Simulation summary

ScB3 (space group P6/mmm), (11-22)-oriented surface
functional: r2SCAN
surface energy: 1.53 J m⁻²

CsIrTaO6 (space group Imma), (010) surface
functional: r2SCAN
E_vac − E_VBM: 6.02 eV

alpha-LiFeO2-type InLiO2
functional: ensemble Monte Carlo (on r²SCAN's valleys corrected by HSE06)
electron velocity roll-off from the peak field Ep to 2E_p: 27 %
electron vd,max: 2.29 10⁷ cm/s
applied field needed to bring electrons to 90% of their highest drift velocity: 400 kV/cm
Monte Carlo electron mobility along the field: 140 cm²/Vs
field strength at which the electron drift velocity vd peaks: 520 kV/cm
average carrier energy for electrons under a 300 kV/cm applied field: 0.111 eV

ZrO2 (space group Pca21)
functional: HSE06 with spin-orbit coupling
minimum direct gap minus fundamental gap from HSE06 with spin-orbit coupling: 0.13 eV
decrease in the HSE06 bandgap on including SOC: 0.01 eV

V2Be2MgO8 (space group P-3), temperature: 300
functional: HSE06
lattice thermal conductivity along the most conductive direction at 300 K from the Boltzmann transport equation with HSE06: 13.51 W/m·K
average isotopically pure lattice thermal conductivity at 300 K (BTE, HSE06): 12.04 W/m·K
4ph share of the total scattering rate of heat-carrying phonons at 300 K (HSE06 phonon BTE): 4.8 %
phonon mean free path at which the normalized cumulative κL reaches 0.5 (BTE with HSE06, T = 300 K): 45.2 nm
κL along a at 300 K (HSE06, BTE): 13.51 W/m·K
lattice thermal conductivity along the b axis at 300 K from the Boltzmann transport equation with HSE06: 13.51 W/m·K

InCdRbSe3 (space group C2/c)
functional: r²SCAN+rVV10
ΔHf: -0.99 eV/atom

pyrochlore Hf2Gd2O7
functional: derived from displacements and Berry phases for the dielectric response (r²SCAN)
mean wavenumber of the polar vibrational modes: 118 cm-1

TaMnTe (space group F-43m)
functional: r²SCAN+rVV10
ΔHf: -0.01 eV/atom